{"compound": "Cr5Se6S2", "space_group": "P-3m1", "method": "DFT (r2SCAN)", "gain of a non-collinear order over the lowest collinear one [meV per magnetic atom]": 0.0, "gain of a non-collinear order with the crystal held [meV per magnetic atom]": 0.0, "gain of a non-coplanar order over the lowest flat or collinear one [meV per magnetic atom]": 0.0, "gain of the lowest order found, collinear or not, over the try's own [meV per magnetic atom]": 0.0, "net moment per magnetic atom with spins free to turn [μB]": 1.64, "magnetisation with spins free to turn [T]": 0.37}
{"compound": "MnRh4Zn3", "space_group": "Pmmm, orthorhombic", "method": "DFT (r2SCAN)", "gain of a non-collinear order over the lowest collinear one [meV per magnetic atom]": 0.0, "gain of a non-collinear order with the crystal held [meV per magnetic atom]": 0.0, "gain of a non-coplanar order over the lowest flat or collinear one [meV per magnetic atom]": 0.0, "gain of the lowest order found, collinear or not, over the try's own [meV per magnetic atom]": 0.0, "net moment per magnetic atom with spins free to turn [μB]": 4.02, "magnetisation with spins free to turn [T]": 0.44}
{"compound": "NbFeB", "space_group": "P-62m, hexagonal", "method": "DFT (r2SCAN)", "gain of a non-collinear order over the lowest collinear one [meV per magnetic atom]": 16.3, "gain of a non-collinear order with the crystal held [meV per magnetic atom]": 16.5, "gain of a non-coplanar order over the lowest flat or collinear one [meV per magnetic atom]": 0.0, "gain of the lowest order found, collinear or not, over the try's own [meV per magnetic atom]": 19.5, "angle between the nearest spins that lie on no one line [°]": 120, "net moment per magnetic atom with spins free to turn [μB]": 0.00}
{"compound": "MgMo2O4", "space_group": "Fd-3m, cubic", "method": "r2SCAN+U", "gain of a non-collinear order over the lowest collinear one [meV per magnetic atom]": 0.0, "gain of a non-collinear order with the crystal held [meV per magnetic atom]": 3.2, "gain of a non-coplanar order over the lowest flat or collinear one [meV per magnetic atom]": 0.0, "gain of the lowest order found, collinear or not, over the try's own [meV per magnetic atom]": 0.0, "net moment per magnetic atom with spins free to turn [μB]": 0.00, "magnetisation with spins free to turn [T]": 0.00}
{"compound": "La2FeCrO6", "space_group": "P21/c", "method": "r2SCAN+U", "gain of a non-collinear order over the lowest collinear one [meV per magnetic atom]": 0.0, "gain of a non-collinear order with the crystal held [meV per magnetic atom]": 0.0, "gain of a non-coplanar order over the lowest flat or collinear one [meV per magnetic atom]": 0.0, "gain of the lowest order found, collinear or not, over the try's own [meV per magnetic atom]": 0.0, "net moment per magnetic atom with spins free to turn [μB]": 1.00, "magnetisation with spins free to turn [T]": 0.19}